Computed values

r2SCAN gives YCrSi₂ (space group Cmcm) an electric field gradient V_zz at Y of -1.66 ×10²¹ V/m², a η_Q(Y) of 0.63, an electric field gradient V_zz at Cr of 2.61 ×10²¹ V/m², a η_Q(Cr) of 0.11, an abs(C_Q) for Cr of 9.47 MHz and a highest NQR transition frequency for Cr of 4.74 MHz. r2SCAN gives Cu₄Au₃Ga₂ (space group C2/m) an electric field gradient V_zz at Ga of 2.06 ×10²¹ V/m², a η_Q(Ga) of 0.48, an abs(C_Q) for Ga of 8.53 MHz and a highest NQR transition frequency for Ga of 4.42 MHz. r2SCAN gives T-La2CuO4 (space group I4/mmm) an electric field gradient V_zz at La of -18.3 ×10²¹ V/m², a η_Q(La) of 0.00, an abs(C_Q) for La of 91.3 MHz, a highest NQR transition frequency for La of 19.6 MHz, an electric field gradient V_zz at Cu of -8.97 ×10²¹ V/m² and a η_Q(Cu) of 0.00. r2SCAN gives BaCoZn₂Ga (space group P4/mmm) an electric field gradient V_zz at Ga of -16.8 ×10²¹ V/m², a η_Q(Ga) of 0.00, an abs(C_Q) for Ga of 69.6 MHz and a highest NQR transition frequency for Ga of 34.8 MHz. r2SCAN predicts that SrAgBiF₆ (space group P4₂nm) has an electric field gradient V_zz at Bi of 11.6 ×10²¹ V/m², a η_Q(Bi) of 0.60, an abs(C_Q) for Bi of 118 MHz and a highest NQR transition frequency for Bi of 19.1 MHz. r2SCAN predicts that LaNiCuIn5 (space group Imm2) has an electric field gradient V_zz at La of 7.49 ×10²¹ V/m², a η_Q(La) of 0.28, an abs(C_Q) for La of 37.3 MHz, a highest NQR transition frequency for La of 7.93 MHz, an electric field gradient V_zz at Ni of -0.35 ×10²¹ V/m² and a η_Q(Ni) of 0.36. r2SCAN+U gives MnSc2CrO6 (space group P21/c) an electric field gradient V_zz at Cr of 1.89 ×10²¹ V/m², a η_Q(Cr) of 0.70, an abs(C_Q) for Cr of 6.86 MHz, a highest NQR transition frequency for Cr of 3.70 MHz, an electric field gradient V_zz at Mn of 1.32 ×10²¹ V/m² and a η_Q(Mn) of 0.35. r2SCAN predicts that Pd₁₄AgSb (space group P4/mmm) has an electric field gradient V_zz at Ag of -0.14 ×10²¹ V/m², a η_Q(Ag) of 0.00, an electric field gradient V_zz at Sb of -2.33 ×10²¹ V/m², a η_Q(Sb) of 0.00, an abs(C_Q) for Sb of 30.6 MHz and a highest NQR transition frequency for Sb of 9.19 MHz. r2SCAN+rVV10 gives NaLiYCl₅ (space group C2/c) an electric field gradient V_zz at Na of -1.03 ×10²¹ V/m², a η_Q(Na) of 0.84, an abs(C_Q) for Na of 2.60 MHz, a highest NQR transition frequency for Na of 1.44 MHz, an electric field gradient V_zz at Li of 0.027 ×10²¹ V/m² and a η_Q(Li) of 0.23. r2SCAN gives Ni5Ga2Al (space group Cmmm) an electric field gradient V_zz at Ga of 0.93 ×10²¹ V/m², a η_Q(Ga) of 0.97, an abs(C_Q) for Ga of 3.86 MHz, a highest NQR transition frequency for Ga of 2.21 MHz, an electric field gradient V_zz at Al of 2.05 ×10²¹ V/m² and a η_Q(Al) of 0.54. r2SCAN+rVV10 predicts that RbLiBeI₄ (space group P2₁/m) has an electric field gradient V_zz at Rb of -1.56 ×10²¹ V/m², a η_Q(Rb) of 0.26, an abs(C_Q) for Rb of 5.03 MHz, a highest NQR transition frequency for Rb of 2.55 MHz, an electric field gradient V_zz at Li of -0.085 ×10²¹ V/m² and a η_Q(Li) of 0.44. r2SCAN predicts that Mg₂In₃CrS₈ (space group R-3m) has an electric field gradient V_zz at Mg of 0.171 ×10²¹ V/m², a η_Q(Mg) of 0.00, an abs(C_Q) for Mg of 0.823 MHz, a highest NQR transition frequency for Mg of 0.247 MHz, an electric field gradient V_zz at In of 2.42 ×10²¹ V/m² and a η_Q(In) of 0.67. r2SCAN predicts that SrMn₄P₂ (space group Cmmm) has an electric field gradient V_zz at Sr of -2.22 ×10²¹ V/m², a η_Q(Sr) of 0.13, an abs(C_Q) for Sr of 16.3 MHz, a highest NQR transition frequency for Sr of 2.72 MHz, an electric field gradient V_zz at P of -0.75 ×10²¹ V/m² and a η_Q(P) of 0.13. r2SCAN+rVV10 gives C₈H₂₀N₆O₄S₂ (space group P-1) an electric field gradient V_zz at S of 21.4 ×10²¹ V/m², a η_Q(S) of 0.02, an abs(C_Q) for S of 35.9 MHz and a highest NQR transition frequency for S of 17.9 MHz. r2SCAN predicts that HfTaNb14 (space group Cmmm) has an electric field gradient V_zz at Hf of 1.09 ×10²¹ V/m², a η_Q(Hf) of 0.83, an abs(C_Q) for Hf of 88.6 MHz and a highest NQR transition frequency for Hf of 17.6 MHz. r2SCAN gives Y₄FeGa (space group P-1) an electric field gradient V_zz at Fe of -1.52 ×10²¹ V/m², a η_Q(Fe) of 0.91, an electric field gradient V_zz at Ga of 6.50 ×10²¹ V/m², a η_Q(Ga) of 0.17, an abs(C_Q) for Ga of 26.9 MHz and a highest NQR transition frequency for Ga of 13.5 MHz. r2SCAN gives CrNi₁₄Al (space group P4/mmm) an electric field gradient V_zz at Cr of -0.24 ×10²¹ V/m², a η_Q(Cr) of 0.00, an abs(C_Q) for Cr of 0.882 MHz, a highest NQR transition frequency for Cr of 0.441 MHz and an electric field gradient V_zz at Al of -0.03 ×10²¹ V/m². r2SCAN predicts that SrOsO₃ (space group C2/m) has an electric field gradient V_zz at Sr of 1.07 ×10²¹ V/m², a η_Q(Sr) of 0.55, an abs(C_Q) for Sr of 7.87 MHz and a highest NQR transition frequency for Sr of 1.28 MHz. r2SCAN gives La₄GaSiN (space group Cmcm) an electric field gradient V_zz at Ga of -0.68 ×10²¹ V/m², a η_Q(Ga) of 0.34, an abs(C_Q) for Ga of 2.80 MHz, a highest NQR transition frequency for Ga of 1.42 MHz, an electric field gradient V_zz at Si of -2.84 ×10²¹ V/m² and a η_Q(Si) of 0.23. r2SCAN+rVV10 gives Cs2AgTaS4 (space group Fddd) an electric field gradient V_zz at Ta of -3.33 ×10²¹ V/m², a η_Q(Ta) of 0.26, an abs(C_Q) for Ta of 255 MHz, a highest NQR transition frequency for Ta of 54.4 MHz, an electric field gradient V_zz at S of 4.61 ×10²¹ V/m² and a η_Q(S) of 0.29. r2SCAN predicts that La₂FeCoGe₂C (space group Cm) has an electric field gradient V_zz at C of -2.67 ×10²¹ V/m² and a η_Q(C) of 0.13. r2SCAN gives Sr2RhCu (space group Amm2) an electric field gradient V_zz at Rh of 2.99 ×10²¹ V/m², a η_Q(Rh) of 0.01, an electric field gradient V_zz at Cu of -4.33 ×10²¹ V/m², a η_Q(Cu) of 0.61, an abs(C_Q) for Cu of 23.0 MHz and a highest NQR transition frequency for Cu of 12.2 MHz. r2SCAN+rVV10 predicts that InSn3Se4 (space group P4/mmm) has an electric field gradient V_zz at In of 0.45 ×10²¹ V/m², a η_Q(In) of 0.00, an abs(C_Q) for In of 8.33 MHz and a highest NQR transition frequency for In of 1.39 MHz. r2SCAN predicts that Pt₄AuZn (space group P4/mmm) has an electric field gradient V_zz at Zn of -2.82 ×10²¹ V/m², a η_Q(Zn) of 0.00, an abs(C_Q) for Zn of 8.32 MHz and a highest NQR transition frequency for Zn of 2.50 MHz.